{"compound": "RuTa₃", "space_group": "P2₁/m, monoclinic", "method": "DFT (PBEsol)", "remark": "doubtful: it relaxed to a cell whose proportions differ from the given one's by over 8%", "mean atomic volume [A^3/atom]": 16.6}
{"compound": "Cu₄CdSi₂S₇", "space_group": "C2, monoclinic", "method": "DFT (PBEsol)", "hole eff. mass (directional harmonic avg.) [m_e]": 0.438}
{"compound": "Au15AgSn4", "space_group": "P4/mmm", "method": "DFT (r2SCAN)", "electronic density of states near the Fermi level (within about 0.4 eV) [states/eV per atom]": 0.334}
{"compound": "germanium tetrahydride", "space_group": "C2/c, monoclinic", "method": "evGW0@PBEsol", "theoretical VBM–CBM gap [eV]": 2.88}
{"compound": "BaCa2Cu2Ga2", "space_group": "R-3m", "method": "PET-OMat-S (machine-learned potential)", "mean atomic volume [A^3/atom]": 26.6}
{"compound": "SeO4", "space_group": "C2/c", "method": "MVS", "remark": "not the ground state", "net magnetization [μ_B/atom]": 0.40}
{"compound": "PuNi₃", "space_group": "R3̄m, rhombohedral", "method": "DFT (PBEsol)", "spin polarisation of the electronic states near the Fermi level [%]": 70.65, "highest spin magnetic moment among all atomic sites [Bohr magnetons]": 4.519}
{"compound": "YCo", "space_group": "Cmcm, orthorhombic", "system": "-1% [100] uniaxial strain", "method": "DFT (LDA)", "electronic density of states near the Fermi level (within about 0.2 eV) [states/eV per atom]": 1.051, "⟨vF⟩ [10⁵ m/s]": 1.698}